DFT results

w-AlN, neutral missing nitrogen atom, 36-atom cell, Al-rich growth conditions
functional: SevenNet-l3i5+D3(BJ) (machine-learned potential)
ΔE<sub>f</sub>: 3.4 eV

Zn<sub>4</sub>SnSiO<sub>8</sub> (space group I-4), neutral missing zinc atom, 28-atom host supercell, chemical potentials taken from the elemental phases
functional: PBEsol
ΔE<sub>f</sub>: 6.2 eV

cubic spinel CdIn<sub>2</sub>O<sub>4</sub>, neutral missing oxygen atom, 28-atom host supercell, chemical potentials taken from the elemental phases
functional: PBE+D3(BJ)
remark: doubtful: it includes the strain energy of another functional's geometry
ΔE<sub>f</sub>: 3.7 eV

TaN (space group P-3m1), neutral missing nitrogen atom, 36-atom cell, N-rich growth conditions
functional: PBEsol
ΔE<sub>f</sub>: 4.0 eV

In5AlAs6 (space group Cm), neutral Al interstitial, 36-atom cell, from the pure elements
functional: PBE
remark: doubtful: it includes the strain energy of another functional's geometry
ΔE<sub>f</sub>: 2.9 eV

WNb2CN2 (space group P3m1, trigonal), neutral nitrogen vacancy (V_N) (next to 3 Nb and 3 W), 24 atoms per supercell, pure elements as reference
functional: PBE
ΔE<sub>f</sub>: 4.0 eV

TaNbCN (space group R3m), neutral missing niobium atom, 28-atom host supercell, chemical potentials taken from the elemental phases
functional: PBEsol
ΔE<sub>f</sub>: 2.4 eV

Hf<sub>2</sub>TaC<sub>3</sub> (space group P-3m1), neutral missing carbon atom (next to 3 Hf and 3 Ta), 24-atom host supercell, chemical potentials taken from the elemental phases
functional: PET-MAD-S 1.6 (machine-learned potential)
ΔE<sub>f</sub>: 1.5 eV

Sn<sub>2</sub>GeSiO<sub>8</sub> (space group Cmm2), neutral missing oxygen atom (site 3 of 4), 24-atom host supercell, chemical potentials taken from the elemental phases
functional: MACE-MPA-0 (machine-learned potential)
ΔE<sub>f</sub>: 3.9 eV

AlBSb<sub>2</sub> (space group R3m), neutral missing boron atom, 28-atom host supercell, chemical potentials taken from the elemental phases
functional: PBE
remark: doubtful: it includes the strain energy of another functional's geometry
ΔE<sub>f</sub>: -1.2 eV

Fe2Co3 (space group I4/mmm), neutral Co vacancy (8-fold site), 25-atom cell, Fe-rich
functional: rSCAN
remark: doubtful: it includes the strain energy of another functional's geometry
ΔE<sub>f</sub>: 1.9 eV

Pt<sub>2</sub>Si<sub>3</sub> (space group P6<sub>3</sub>/mmc), neutral missing platinum atom, 30-atom cell, Si-rich growth conditions
functional: PBE
remark: doubtful: it includes the strain energy of another functional's geometry
ΔE<sub>f</sub>: 0.8 eV

C<sub>4</sub>Si (space group R-3m), neutral missing carbon atom (site 4 of 4), 70-atom cell, C-rich growth conditions
functional: PET-OMat-S (machine-learned potential)
ΔE<sub>f</sub>: 4.2 eV

ordered Cd<sub>0.5</sub>Zn<sub>0.5</sub>O (space group P3m1), neutral missing zinc atom (site 1 of 2), 32-atom host supercell, chemical potentials taken from the elemental phases
functional: PET-OMat-S (machine-learned potential)
ΔE<sub>f</sub>: 5.5 eV

α-cristobalite SiO2 (space group P41212), neutral H interstitial, 24-atom cell, O-rich
functional: SevenNet-0 (machine-learned potential)
ΔE<sub>f</sub>: 2.4 eV

NaScZn<sub>4</sub>As<sub>4</sub> (space group P-1), neutral zinc antisite on the arsenic site (next to 1 Na, 2 Sc and 4 Zn), 30-atom host supercell, chemical potentials taken from the elemental phases
functional: PBEsol
remark: doubtful
ΔE<sub>f</sub>: 2.0 eV

ε-Ag<sub>3</sub>Sn (space group Pmmn), neutral silver antisite on the tin site, 32-atom cell, Ag-rich growth conditions
functional: PBEsol
remark: doubtful: it includes the strain energy of another functional's geometry
ΔE<sub>f</sub>: 0.4 eV

TaSSe (space group P3m1), neutral Se vacancy (site 4 of 4), 36-atom cell, from the pure elements
functional: vdW-DF
remark: doubtful: it includes the strain energy of another functional's geometry
ΔE<sub>f</sub>: 2.1 eV

Hf<sub>4</sub>CN<sub>3</sub> (space group Pm-3m), neutral missing carbon atom, 32-atom host supercell, chemical potentials taken from the elemental phases
functional: PBE
remark: doubtful
ΔE<sub>f</sub>: 1.8 eV

GeSi<sub>2</sub>C<sub>2</sub>Sn (space group P3m1), neutral missing tin atom, 24-atom host supercell, chemical potentials taken from the elemental phases
functional: PET-OMAD-S (machine-learned potential)
ΔE<sub>f</sub>: 4.3 eV

BaPtSb (space group P-6m2), neutral missing antimony atom, 24-atom host supercell, chemical potentials taken from the elemental phases
functional: PET-OMat-S (machine-learned potential)
ΔE<sub>f</sub>: 2.4 eV

Hf<sub>2</sub>Ti<sub>3</sub>CN<sub>4</sub> (space group R-3m), neutral missing nitrogen atom (next to 6 Ti), 40-atom host supercell, chemical potentials taken from the elemental phases
functional: r2SCAN
ΔE<sub>f</sub>: 3.0 eV

Ba2FeNbO6 (space group P4/mmm), neutral O vacancy (next to 2 Nb), 30-atom cell, from the pure elements
functional: r2SCAN
remark: not the ground state; doubtful: it includes the strain energy of another functional's geometry
ΔE<sub>f</sub>: 6.0 eV

SnSi5Ge6 (space group Cm), neutral Sn-on-Si antisite (site 4 of 5), 36-atom cell, from the pure elements
functional: PBEsol
ΔE<sub>f</sub>: 0.2 eV

Hf<sub>2</sub>SnS<sub>6</sub> (space group P-3m1), neutral missing sulfur atom (site 1 of 3), 36-atom host supercell, chemical potentials taken from the elemental phases
functional: r²SCAN+D3(BJ)
ΔE<sub>f</sub>: 4.7 eV

ordered Ga<sub>0.5</sub>Al<sub>0.5</sub>N (space group Cm), neutral copper interstitial, 36-atom host supercell, chemical potentials taken from the elemental phases
functional: PET-OMat-S (machine-learned potential)
ΔE<sub>f</sub>: 5.1 eV

AuMnSn (space group F-43m), neutral missing tin atom, 24-atom host supercell, chemical potentials taken from the elemental phases
functional: PET-OMat-S (machine-learned potential)
ΔE<sub>f</sub>: 2.3 eV

Ga<sub>4</sub>As<sub>3</sub>N (space group P-43m), neutral arsenic antisite on the gallium site, 32-atom host supercell, chemical potentials taken from the elemental phases
functional: PBE
ΔE<sub>f</sub>: 0.9 eV

ZrOs2 (space group P63/mmc), neutral Zr-on-Os antisite (6-fold site), 36-atom cell, Os-rich
functional: SevenNet-0 (machine-learned potential)
ΔE<sub>f</sub>: 1.7 eV

NbMoSe4 (space group P-6m2), neutral Nb vacancy, 24-atom cell, from the pure elements
functional: LDA
remark: doubtful: it includes the strain energy of another functional's geometry
ΔE<sub>f</sub>: 4.3 eV

CoPtNi (space group P3m1), neutral Ni vacancy, 27-atom cell, from the pure elements
functional: r2SCAN
remark: doubtful: it includes the strain energy of another functional's geometry
ΔE<sub>f</sub>: 1.2 eV

γ-TiAl, neutral missing titanium atom, 32-atom cell, Ti-rich growth conditions
functional: PET-OMat-S (machine-learned potential)
ΔE<sub>f</sub>: 1.8 eV